Q: What does rev-vdW-DF2 give for CH4 adsorbed on Al-terminated γ-TiAl(110) precovered with 4.4 Al(CH3) per nm² (simulation cell of 1.37 nm² in the surface plane)?
A: The intra-adsorbate C–H bond length is 1.10 Å.